Computed values

Mg-doped polar orthorhombic HfO2 (Pca2₁) with Mg on 6.25% of cation sites and charge-compensating vacancies on 3.12% of O sites, -2% biaxial strain relative to the polar phase's (111) plane, lowest-energy orientation for this phase, one Hf30Mg2O62 SQS cell | r²SCAN+rVV10 (remark: not checked against measurements) | computed energy band gap (counting any defect levels): 4.32 eV
gaseous ZrCl3(NEt2), name: trichloro(diethylamido)zirconium | binary-encounter-Bethe (BEB) theory on G0W0 levels//ωB97X-D3(BJ) (remark: not checked against measurements) | 70 eV total electron ionisation (EI) cross-section: 28.3 Å² | 100 eV total electron ionisation (EI) cross-section: 27.3 Å² | 200 eV total electron ionisation (EI) cross-section: 21.4 Å² | 500 eV total electron ionisation (EI) cross-section: 12.4 Å² | 1000 eV total electron ionisation (EI) cross-section: 7.46 Å²
hexagonal gallium(III) nitride, Fe interstitial (Fe_i), M_tot = 4 μ_B at q = +2, M_tot = 3 μ_B at q = +1 | HSE06 (remark: such values missed their lab check) | emission linewidth at 0 K for electron capture by the +2 charge state: 0.42 eV | PL band width W(0 K) for hole capture by the +1 state: 0.38 eV
Q³ α-cristobalite SiO2(101) surface (4.9 SiOH nm⁻²), band of the O-H stretch of OH bonded to Mo (one mode per cell) at the reacting site after the step O-MoCl3(OH)* + H2O → O-MoCl2(OH)2* + HCl (earlier: MoCl5 binds at O-H and loses Cl as HCl, then H2O replaces the grafted group's Cl with OH, releasing HCl), cell covering 1.6 square nanometres | r²SCAN+rVV10 (remark: not checked against measurements; the product may have lower forms) | integrated IR absorption intensity per cell, polarised along the surface normal: 1.0 km/mol
boron interstitial at the coincident-site interface joining Al3Sc(111) to the O-terminated α-quartz-type SiO2(0001) face, 1 solute per 0.87 nm², 3:4 surface unit cell match, twist angle 30°, SiO2 strain 1.7% and 1.7% | RPBE (remark: the same calculation in r2SCAN missed its lab check; an idealized interface, with no sites tried inside the SiO2; the partner has distorted; depends on the coverage, as the displaced atoms near their own image; the fracture surfaces are metastable; may depend strongly on the coverage; a lower structure may exist; the conductor would break within itself first; the bare oxygen-rich face may have a lower form) | Δ(2γ_int) per solute atom in the Rice-Wang model, solute on the Al3Sc fracture surface (negative = embrittling): 0.73 eV
reaction Al(C2H5)3* → Al(C2H5)2* + C2H5* on Al-terminated γ-TiAl(110) precovered with 17.5 F per nm², 1.37 nm² of surface per periodic cell | optB88-vdW//rev-vdW-DF2 (remark: the same calculation in rev-vdW-DF2 missed its lab check on clean surfaces' barriers; the layer has a lower arrangement that the search missed; the barrier may be too high, as the path starts above the reactants' lowest state; the surface itself rearranges; the search may have missed a lower arrangement of the layer; may include a further rebuilding of the surface; any barrier to entering the layer is left out) | transition-state energy relative to the gas-phase reactant: -0.58 eV
reaction CuI + (CH3)3CNH2 → Cu((CH3)3CNH) + HI in the gas phase | PW6B95-D3(BJ)//ωB97X-D3(BJ) (remark: the same calculation in ωB97M-V missed its lab check on transition metals' reaction enthalpies) | reaction enthalpy ΔHr (298 K): 181.2 kJ/mol
an O vacancy near the interface of orthorhombic Hf0.5Zr0.5O2(100) on amorphous Al2O3, 3.9 Å into the amorphous Al2O3 from interface 2, at a site bonded to 3 Al | HISS (remark: one site in one model; shallow levels aren't counted; a nearby site is lower; a lower state of another sort isn't counted; includes a wider rearrangement of the stack; a lower structure may be missing) | most stable charge state for EF at the valence band maximum of orthorhombic Hf0.5Zr0.5O2: 2 e | thermodynamically stable charge state at EF = E_CBM of orthorhombic Hf0.5Zr0.5O2: 0.00 e
reaction Mo((CH3)3CN)2(N(CH3)2)2* → Mo((CH3)3CN)2(CH3NCH2)(N(CH3)2)* + H* on Si-terminated tetragonal MoSi2(112) precovered with 19.4 Mo per nm², 1.65 nm² of surface per periodic cell | optB88-vdW//rev-vdW-DF2 (remark: the same calculation in rev-vdW-DF2 missed its lab check on clean surfaces' barriers; the clean surface was searched harder than the layer; only an estimate, as no saddle converged) | change in apparent activation energy relative to the clean surface, both measured from the gas phase: -3.83 eV
a (100) superlattice of anatase TiO2 and SiO2, 2 and 2 cation planes in turn, stress-free, space group P2/m, the ideal anatase cell's axes, single domain at 0 K and fixed strain | r²SCAN+rVV10 with PBEsol's Born charges and ε∞ (remark: this method missed its lab check) | out-of-plane εr between E = ±1 MV/cm: 11.8 | polarization change ΔP⊥ under 1 MV/cm applied normal to the layers: 0.95 μC/cm² | dielectric energy density under a field of 1 MV/cm applied normal to the layers: 0.48 J/cm³
monoclinic hafnia, Y–W complex (YHf–WHf), charge 0, spin 1/2, about C1 symmetry, nucleus: O with 1 W at 1.93 Å and 2 Hf at 2.16 to 2.17 Å, 1.93 Å from the atom with the most spin | HSE06 (remark: the sign means little, as η is near 1) | nuclear quadrupole coupling constant of ¹⁷O: -2.61 MHz | η_EFG: 0.91
amorphous InGaZnO4 surface with OH at an areal density of 6.9 nm⁻², F atom (in a molecule with no bond to the surface; bonded to Cl) of intact adsorbed ClF3, θ = 0.86 nm⁻² | r²SCAN on r²SCAN+rVV10 geometries (remark: one small patch, and a learned potential made the glass; the surface is metastable, as it has a lower form; at best metastable, as a reacted form is lower) | ground-state QTAIM charge of F: -0.57 e
cleavage of the Si–Ge bond by aqueous F⁻ in the SiH2(GeH3)-GeH3 cluster model of SiGe, 1 additional explicit water molecule(s), etchant 1 mol/L, associative pathway | PBE0-D3(BJ)/SMD//B3LYP-D4 (remark: this method missed its lab check; no saddle was found, so a constrained structure stands in for it; with so few waters the separated reactants lie too high, so the etchant seems too reactive) | ΔG_TS2 relative to the free reactants (Si-Ge breaking, T = 25 °C): 35.7 kJ/mol | Gibbs energy ΔG of transition state 3 (silicon–oxygen bond formation) at 25 °C with respect to the reactants at infinite separation: 44.1 kJ/mol
amorphous oxide of In and Ga in the atomic ratio 1:2, O atom (bonded to 3 Ga; 3.06 Å from the defect) at an O vacancy with one H 2.3 Å away (charge -1; as H on metal; the missing O was bonded to 1 In and 3 Ga; the metals nearest to the vacant site are Ga at 1.6 Å, Ga at 1.7 Å, Ga at 2.3 Å, In at 2.7 Å and Ga at 3.3 Å) | r2SCAN (remark: such values missed their lab check; a learned potential made the glass; metals trap two of the electrons, and in HSE06 such forms are almost never as stable as charge +1) | ¹⁷O QCC (C_Q): 5.53 MHz | quadrupolar asymmetry: 0.28
homogeneous gas-phase protolytic reaction between W(OH)3Cl2 and H2O producing W(OH)4Cl and HCl | PW6B95-D3(BJ)//ωB97X-D3(BJ) (remark: the same calculation in ωB97M-V missed its lab check on activation energies; the saddle lies below the separated products; a structure keeps a stray imaginary mode; strong spin-orbit coupling is left out) | activation enthalpy at 298 K relative to the separated reactants on the doublet surface: 15.3 kJ/mol
(0001)-oriented AlN with three-quarters of a monolayer of fluorine atoms, referenced to the topmost aluminum layer, surface Al atom (bonded to F and 3 N; 1.7 Å below the adsorbate-free surface's top heavy atom; one of 3 alike) beside intact adsorbed SiMe3Cl, θ = 1.00 nm⁻² | r²SCAN+rVV10 (remark: the slab has an unscreened polarization field; at best metastable, as a reacted form is lower; a bond of the surface opens) | Al–F bond length: 1.67 angstrom | shortest Al–N bond length: 1.88 angstrom | largest bonded Al–N distance: 1.91 angstrom
splitting of the Si–Si bond of the Si model cluster SiH3-SiH3 on reaction with the OH⁻ anion under aqueous conditions, 1 additional explicit water molecule(s), etchant 1 mol/L, associative pathway | PBE0-D3(BJ)/SMD//B3LYP-D4 (remark: this method missed its lab check; the change with temperature is unreliable; with so few waters the barrier may be far off) | log10 k (Eyring, per bond, k in s⁻¹, 80 °C, 1 M etchant): 6.2
clean rutile SnO2(110), ordered monolayer of the carboxylic acid C3H6O2 (R-COOH → RCOO* + H*, R = ethyl, H* on a surface anion) | r²SCAN+rVV10 on rev-vdW-DF2 geometries (remark: this kind of calculation missed its lab check; sensitive to the slab's thickness; at one density or more, not every molecule is bonded to the surface; at one density or more, protons moved, so the layer isn't quite the equation's product) | packing density with the lowest energy per molecule among 2.33, 3.11 and 4.66: 2.33 molecules/nm²
the reaction Al(hfac)* → Al* + hfac* on Al/Cu-terminated η2-CuAl(001) (axes b < c < a), hfac: hexafluoroacetylacetonate | harmonic transition-state theory on optB88-vdW//rev-vdW-DF2 (remark: the same calculation in rev-vdW-DF2 missed its lab check on barriers; the barrier may be too low, as DFT didn't follow the whole path) | log10(kf/s⁻¹) at 200 °C: -1.9 | log10(kf/s⁻¹) at 300 °C: 0.8 | log10(kf/s⁻¹) at 400 °C: 2.6 | log10 of the reverse reaction rate per site in s⁻¹ at unit coverages and 300 °C: 3.4
bare (0001)-oriented β-Si3N4 surface, surface N atom (bonded to 2 Si, and to As of the adsorbate; 0.3 Å below the adsorbate-free surface's top heavy atom) beside reacted AsH3 (split into AsH (on N and Si), H (on Si) and H (on N)), θ = 0.67 nm⁻² | HSE06 ΔSCF on r²SCAN+rVV10 geometries (remark: its lab check passed, but had no case like this; the surface is metastable, as it has a lower form; other products may be lower) | N 1s core-level binding energy (CLBE, from the surface's pre-adsorption vacuum level, aligned to one measured peak): 402.34 eV | N 1s core-level shift with respect to the substrate line: -0.32 eV
Zn at the coincidence-site interface formed by Ru(0001) and low (α) quartz SiO2(0001) with O termination, solute on an Ru site, 0.8 Å from the interface, 0.82 nm²/solute, 13:4 matched surface cells, rotated 13.9°, SiO2 strained by -0.9%/-0.9% | r2SCAN (remark: not checked against measurements; an idealized interface, with no sites tried inside the SiO2; may depend strongly on the coverage) | solute segregation energy, referenced to a substitutional site in bulk Ru (negative values favour segregation): -1.01 eV
clean Rh(111) surface, Cl atom (bonded to W, and to Rh of the surface; one of 2 alike) of intact adsorbed WCl6, θ = 1.01 nm⁻² | RPBE ΔSCF on r²SCAN+rVV10 geometries (remark: not checked against measurements; at best metastable, as a reacted form is lower) | BE(Cl 2p3/2) + Φ(adsorbate-free surface) − BE(Cl 2p3/2, Cl bonded to W in WCl6 gas): -2.03 eV
Ru(0001) + 1/4 ML O (hcp hollows, 2×2), band of the antisymmetric Ru-O stretch of O bonded to three Ru and Ti (one mode per cell) at the reacting site after the step TiCl4 → TiCl3* + Cl*, cell covering 1.0 square nanometres | rev-vdW-DF2 (remark: such values missed their lab check in r2SCAN+rVV10; the product may have lower forms) | harmonic normal-mode frequency: 314 cm-1
Sn–O bond cleavage in Sn(OH)2F-OSn(OH)3 (a cluster model of SnO2) by HF in aqueous solution, 3 additional explicit water molecules, 1 M etchant, pathway in which the metal first binds the incoming group | PBE0-D3(BJ)/SMD//B3LYP-D4 (remark: this method missed its lab check; the change with temperature is unreliable; the metal has fewer neighbors than in many solids, so may react far more easily than its film; the metal may hold too few waters; ωB97M-V's barriers on metals are below measured ones; forms with a further bridge, which can be much lower, were left out) | log10 k (Eyring, per bond, k in s⁻¹, 80 °C, 1 M etchant): 5.3
diamond cubic silicon, Pt–Ga complex (PtSi–GaSi), most stable geometry for each charge state | DD-r²SCAN (remark: the spin is unsure) | lowest principal value of the defect elastic dipole, q = -1, Fermi energy at the valence-band maximum (expansion positive): -6.0 eV | second-largest principal value of the elastic dipole tensor Pij at q = -1 with the Fermi level at the valence band edge (positive sign for expansion): -4.0 eV | elastic dipole tensor, max. principal value (q = -1, EF at VBM, > 0 for expansion): 12.0 eV
3C-silicon carbide, substitutional Ru impurity at the Si site (RuSi), 3C polytype, charge +1, spin 1/2, about D2d symmetry, nucleus: Si with 4 C at 1.88 to 1.92 Å, 3.11 Å from the atom with the most spin, mean of 4 alike | HSE06 (remark: the isotropic part lacks core polarization) | smallest-magnitude principal value of the ²⁹Si hyperfine tensor: -30.4 MHz | ²⁹Si hyperfine parameter A2 (principal values ordered by magnitude): -30.4 MHz | ²⁹Si principal hyperfine coupling constant of largest magnitude: -44.0 MHz
amorphous oxide of In and Zn in the atomic ratio 5:1, O atom (bonded to 3 In and 1 Zn; 2.47 Å from the defect) at an O vacancy holding one H (charge +1; as H on metal; the missing O was bonded to 3 In; nearest metals In at 2.0 Å, In at 2.0 Å, In at 2.2 Å, Zn at 3.3 Å and In at 3.6 Å) | LAK on r²SCAN geometries (remark: such values missed their lab check; a learned potential made the glass) | ¹⁷O QCC (C_Q): -2.48 MHz
h-BN (P63/mmc), B on N's site next to Be on B's site, at the measured lattice, charge 0, spin 1/2, about Cs symmetry, nucleus: N with 3 B at 1.45 to 1.47 Å, 2.51 Å from the atom with the most spin, mean of 2 alike | r²SCAN on HSE06 geometries (remark: the sign means little, as η is near 1) | ¹⁴N nuclear quadrupole coupling constant: 0.22 MHz
V-doped 2H-MoTe2 (P63/mmc) with 3.12% of Mo sites substituted (4.1×10²⁰ cm⁻³), periodically doped bulk layered solid, neutral dopants, cell held at the pristine r2SCAN+rVV10 size and shape, no spin-orbit interaction | LAK on r²SCAN+rVV10 geometries (remark: the same calculation in HSE06 missed its lab check; the sampled k-points may miss some valleys) | hole optical effective mass (undoped host, same hole concentration, jellium background): 1.15 mₑ | bare plasma energy of the undoped host with the same number of holes in jellium: 0.698 eV
α-aluminum oxide, substitutional Ta impurity at the Al site (TaAl), charge +1, spin 1/2, about C1 symmetry, nucleus: Al with 6 O at 1.85 to 1.98 Å, 3.59 Å from the atom with the most spin | r²SCAN on HSE06 geometries | ²⁷Al CQ: 1.67 MHz | Voronoi spin population of the atom: 0.004 electrons
β-ZrF4 (-111) facet, reaction Zr* + 4 F* + 3 C2H6(g) → Zr vacancy + ZrF(C2H5)3(g) + 3 HF(g) at a top Zr atom (originally bonded to 6 F), simulation cell with a 1.80 nm² cross-section parallel to the surface | HSE06-D3(BJ)//r²SCAN+rVV10 (remark: r2SCAN+rVV10 missed its lab check on which materials etch) | overall reaction energy per atom removed: 9.70 eV
reaction Al(CH3CH(CH2)CH3)3* → Al(CH3CH(CH2)CH3)2* + CH3CH(CH2)CH3* on Al/Sc-terminated Al3Sc(111) precovered with 2.0 Me-amd per nm², 2.03 nm² cell, Me-amd: N,N'-dimethylacetamidinate | harmonic transition-state theory on optB88-vdW//rev-vdW-DF2 (remark: the same calculation in rev-vdW-DF2 missed its lab check on clean surfaces' barriers; the layer rearranges into a higher form than its reference, and a lower one may exist; may be too fast, as any rise to the separated fragments isn't counted) | log10(kf/s⁻¹) at 200 °C: 6.8 | log10(kf/s⁻¹) at 300 °C: 7.7 | log10(kf/s⁻¹) at 400 °C: 8.3 | log10 of the probability of reaction per impinging gas molecule at 300 °C, provided the layer does not block it: -3.3